Computed values

Formula & System & Functional & Remark & Infrared intensity (per cell, field normal to the surface) [km/mol] \\
\hline
hydroxylated m-HfO$_{2}$(-111) (2.3 terminal OH and 2.3 μ-OH per nm²) & band of the antisymmetric deformation of CH3 bonded to Si (4 modes per cell) at the reacting site after the step O-H* + SiMe2(NMe2)2 → O-SiMe2(NMe2)* + HNMe2, 1.3 nm² cell & rev-vdW-DF2 & not checked against measurements; the product may have lower forms & 1.9 \\